First-principles data

With DFT-HSE06, we obtain for coplanar Cl_S–V_S defect pair in 2D 2H-MoS2 (free-standing monolayer) a most stable charge with Fermi level in mid gap of 0.00 e, a highest stable charge of 1 e and a lowest stable charge of -1 e. Calculations on a nearest-neighbor N_Se–N_Se pair on opposite sides of a free-standing 2H-WSe2 monolayer with r2SCAN+rVV10 yield a most stable charge with Fermi level in mid gap of 0.00 e. Calculations on Fe on Se's site in free-standing monolayer 2H-MoSe2 with r2SCAN+rVV10 yield a most stable charge with Fermi level in mid gap of 0.00 e.